| crystal | functional | remark | result |
|---|---|---|---|
| amorphous Al60La24Ca16 oxide | r2SCAN+rVV10 | a learned potential made the glass | κ_min (Cahill-Pohl, 300 K) 0.97 W/(m K); high-temperature amorphous limit of thermal conductivity (Cahill–Pohl) 1.1 W/(m K); longitudinal wave velocity 5.55 km/s; vT 2.87 km/s |
| amorphous SiTeSe (atomic ratio Si:Te:Se = 12:49:39) | r2SCAN+rVV10 | a learned potential made the glass; this method failed its lab check; its conductivities tend to be low | κ at room temperature in the Allen-Feldman model 0.128 W/(m K); heat diffusivity at room temperature 0.109 mm²/s |